Computed values

Kr [R-3m] by PET-OMat-S (machine-learned potential) (remark: doubtful: it includes the strain energy of another functional's geometry) -> ΔE vs. HCP -0.49 meV atom⁻¹